Computed values

| compound | system | method | remark | result |
|---|---|---|---|---|
| unsupported w-GaN(10-10) film (P6_3mc, 6 cation layers) | 2×1 cell, bare, doped with 1 Al for Ga per 33 Å² cell, dopants in the second cation layer | r2SCAN on r2SCAN+rVV10 geometries | not checked against measurements | solution energy (taking up wurtzite AlN and giving off wurtzite GaN) 0.029 eV per Al; Δ(E_vac,near − E_vac,far) on doping (faces near to and far from the dopants) -0.03 eV |
| slab model of the monoclinic ZrO2 (111) surface (P21/c, free-standing, 6 cation layers) | bare, doped with 2 Al for Zr and 1 O vacancy per 49 Å² cell, dopants in the outermost cation layer | LDA on r2SCAN+rVV10 geometries | not checked against measurements | ΔE_sol vs. corundum and monoclinic ZrO2 0.768 eV per Al; Δ(E_vac,near − E_vac,far) on doping (faces near to and far from the dopants) 0.24 eV |
| free-standing slab model of the anatase (I41/amd) TiO2 (101) surface containing 6 cation layers | 2×1 cell, bare, doped with 1 Al for Ti and 1 F for O per 39 Å² cell, dopants in the outermost cation layer | r2SCAN on r2SCAN+rVV10 geometries | not checked against measurements | solution energy (taking up corundum and HF and giving off rutile TiO2 and H2O) -0.590 eV per Al; Δ(E_vac,near − E_vac,far) on doping (faces near to and far from the dopants) 0.09 eV |
| slab model of the monoclinic HfO2 (-111) surface (P21/c, free-standing, 6 cation layers) | with 2 H2O taken up on each face, doped with 2 Al for Hf and 1 O vacancy per 44 Å² cell, dopants in the second cation layer | r2SCAN+rVV10 | not checked against measurements | ΔE_sol vs. corundum and monoclinic HfO2 1.186 eV per Al |